Task: estimate the DFT-r2SCAN result for NbNi9Al2 (P4/mmm).
Answer: bulk resistivity times mean free path along the axis where the product is largest 36.6 ×10⁻¹⁶ Ω m² and degree of transport spin polarisation 3 %